Computed values

crystal; space group; case; theory; result
Cs₃Cu₂Cl₃IBr; I-4m2; -; B1WC; calculated direct gap E_g,dir 2.848 eV
VCo₂Ge; Fm-3m; -; HSE06 hybrid DFT; volume per atom 11.8 A^3/atom
Pt2Cu4Al; C2/m; on the lattice of Co2Cu4Al; DFT (PBEsol); mean density of states in a window of roughly ±0.2 eV centred on E_F 0.328 states/eV per atom
CdMn₂Rh₃; P4/mmm; -; PET-OMat-S (machine-learned potential); bulk modulus B_0 147 GPa